Q: What does PET-OMat-S (machine-learned potential) give for Zn2SSe [P3m1, #156] (+4.5% equibiaxial strain in (0001))?
A: The energy difference ΔE with respect to the unstrained lattice is 32.45 meV per atom and the direction-averaged in-plane stress σ_ip (positive for tension) is 4.897 GPa.

Task: estimate the LDA result for thallium indium sulfide-II (sheared by +2.25% between the [0001] and [11-20] axes).
Answer: energy difference ΔE with respect to the unstrained lattice 1.091 meV per atom and stress in shear 0.679 GPa

Q: What does PW91 give for cubic CsO4Cl (+2.4% equibiaxial strain in (001), other strain components zero)?
A: The energy difference ΔE with respect to the unstrained lattice is 2.071 meV per atom and the direction-averaged in-plane stress σ_ip (positive for tension) is 0.602 GPa.

Q: What does SevenNet-l3i5 (machine-learned potential) give for CsCl-type VRu (+2% equibiaxial strain in (001), other strain components zero)?
A: The energy difference ΔE with respect to the unstrained lattice is 17.35 meV per atom and the direction-averaged in-plane stress σ_ip (positive for tension) is 9.678 GPa.

Task: estimate the EAM (force field) result for WMo2 [Fmmm, #69] (sheared by +1.2% between the [100] and [001] axes).
Answer: energy difference ΔE with respect to the unstrained lattice 0.892 meV per atom and stress in shear 1.514 GPa

Q: What does GGA-PBEsol give for W3MoO12 [P4, #75] (-1.5% equibiaxial strain in (001), other strain components zero)?
A: The energy difference ΔE with respect to the unstrained lattice is 3.806 meV per atom and the direction-averaged in-plane stress σ_ip (positive for tension) is -2.684 GPa.

Task: estimate the PET-MAD-S 1.6+D3(BJ) (machine-learned potential) result for SnGeO4 [Pnc2, #30] (+3% equibiaxial strain in (001)).
Answer: energy difference ΔE with respect to the unstrained lattice 22.45 meV per atom and direction-averaged in-plane stress σ_ip (positive for tension) 11.31 GPa

Task: estimate the GGA-PBE result for SiGe [Pmma] (-2.4% biaxial strain in the (100) plane).
Answer: energy difference ΔE with respect to the unstrained lattice 14.41 meV per atom and direction-averaged in-plane stress σ_ip (positive for tension) -4.443 GPa

Task: estimate the rigid-ion Morse (force field) result for SnSi2O6 [C2] (+1% uniaxial strain along [100]).
Answer: energy difference ΔE with respect to the unstrained lattice 0.206 meV per atom and uniaxial tensile stress (negative in compression) 0.495 GPa

Q: What does r²SCAN+D3(BJ) give for HfZr2S3Se3 [P3m1, #156] (ε_[11-20] = -3%, uniaxial)?
A: The energy difference ΔE with respect to the unstrained lattice is 9.200 meV per atom and the uniaxial tensile stress (negative in compression) is -4.130 GPa.

Task: estimate the Stillinger-Weber (force field) result for CdZnSSe [R3m, #160] (+1% equibiaxial strain in (0001), other strain components zero).
Answer: energy difference ΔE with respect to the unstrained lattice 2.443 meV per atom and direction-averaged in-plane stress σ_ip (positive for tension) 1.631 GPa

Q: What does r²SCAN give for A15 V3Ge (ε = +3% along [111], all other strain components zero) (remark: doubtful)?
A: The energy difference ΔE with respect to the unstrained lattice is 8.995 meV per atom.

Task: estimate the rigid-ion Morse (force field) result for Ba2CaTi3O9 [Cmmm, #65] (sheared by +2.4% between the [001] and [100] axes).
Answer: energy difference ΔE with respect to the unstrained lattice 2.780 meV per atom and stress in shear 3.006 GPa

Q: What does LDA give for Ti2Ni2GeSi [P21/m, #11] (+1% equibiaxial strain in (010), other strain components zero)?
A: The energy difference ΔE with respect to the unstrained lattice is 3.465 meV per atom and the direction-averaged in-plane stress σ_ip (positive for tension) is 4.228 GPa.

Task: estimate the PET-OMat-S (machine-learned potential) result for B4N3P [Cm, #8] (+1.5% equibiaxial strain in (001), other strain components zero).
Answer: energy difference ΔE with respect to the unstrained lattice 6.959 meV per atom and direction-averaged in-plane stress σ_ip (positive for tension) 9.631 GPa

Task: estimate the GGA-PBE result for Ti4N4SO [Cm, #8] (sheared by +1.5% between the [100] and [010] axes).
Answer: energy difference ΔE with respect to the unstrained lattice 0.247 meV per atom and stress in shear 0.309 GPa